Simulation summary

When the (110) surface of Sc3CP in Cmcm (10.0 Å film) is calculated with AM05, the work function is 2.46 eV.

We ran SG4 on rubidium potassium silver telluride (RbKAg2Te2) in P-3m1 and found that its hole mass (harmonic mean over directions) is 0.111 m_e.

When the (110) facet of lead oxide (PbO2) in I4/m (t_film = 15.9 Å) is calculated with DFT (r2SCAN), the electron affinity is 7.15 eV.

When CsLiTeBr4Cl2 in C2 is calculated with DFT-PBEsol, the density is 3.403 g/cm³, the mean distance to the nearest neighbour is 2.703 Å, the lattice constant a is 6.768 Å, the lattice constant b is 11.96 Å, the lattice constant c is 7.938 Å and the β of the conventional cell is 92.41 °.

We ran DFT-PBEsol on the (100) surface of YGe in Pnma (15.8 Å film) and found that its density of states within about 0.2 eV of the Fermi level is 0.637 states/eV per atom.

When a neutral In vacancy (4-fold site) in Ba2In2O5 in Pmm2 (36-atom cell) is calculated with PBEsol+D3(BJ), the largest spin moment on one atom is 0.600 μB.

When scandium hafnium titanium nitride (Sc3HfTiN4) in C2/m is calculated with DFT-PBEsol, the density of states within about 0.4 eV of the Fermi level is 0.360 states/eV per atom and the energy of mixing from Sc3Hf2N4 and Sc3Ti2N4 in the R-3m structure is 7.895 meV/atom.

We ran OFR2 on Rb2MgZnAu2Te4 in C222 (remark: doubtful: it includes the strain energy of another functional's geometry) and found that its energy of mixing from RbMgAuTe2 and RbZnAuTe2 in the Cmme structure is -0.364 meV/atom.